Computed values

Crystal	Space group	Functional	Result
Y6BiSb3As2	C2/m, #12	r²SCAN+rVV10	shear modulus 44.5 GPa; Young modulus 110 GPa; negative ratio of transverse to axial strain 0.24; ρ_calc 6.20 g/cm3; bulk modulus under hydrostatic loading 69.6 GPa; A^U 0.90
La3InSn6	Cmmm, #65	DFT (r2SCAN)	enthalpy of formation -0.67 eV/atom